Compound  Space group  Case  Theory  Strain energy [meV/atom]  σ (uniaxial, tension positive) [GPa]
Cs2BaCd2Se4  C2/m  +1.2% uniaxial strain along [100]  BEEF-vdW  0.549  0.405
CsCuSe  No. 63  under uniaxial strain of -1.2% in the [100] direction  MACE-MPA-0+D3(BJ) (machine-learned potential)  0.249  -0.192